{"formula": "NiV2S4", "sg": "P-3m1", "xc": "r2SCAN+U+rVV10", "largest atom-resolved magnetic moment [μ_B]": 1.50, "Js [T]": 0.00, "magnitude of the spin polarisation P at the Fermi energy [%]": 0.00, "E(lowest non-FM order) − E(FM) [meV per magnetic atom]": -82}
{"formula": "Nb3VTe8", "sg": "P-6m2", "xc": "r2SCAN+rVV10", "remark": "the magnetic order is undecided", "largest atom-resolved magnetic moment [μ_B]": 1.39, "Js [T]": 0.13, "magnitude of the spin polarisation P at the Fermi energy [%]": 16, "E(lowest non-FM order) − E(FM) [meV per magnetic atom]": 0.0}
{"formula": "triclinic BaNi4O8", "sg": "No. 2", "xc": "r2SCAN+U", "largest atom-resolved magnetic moment [μ_B]": 0.94, "Js [T]": 0.00, "E(lowest non-FM order) − E(FM) [meV per magnetic atom]": -1}
{"formula": "monoclinic FeO6SrTe", "sg": "No. 5", "xc": "HSE", "largest atom-resolved magnetic moment [μ_B]": 3.29, "Js [T]": 0.00, "E(lowest non-FM order) − E(FM) [meV per magnetic atom]": -2}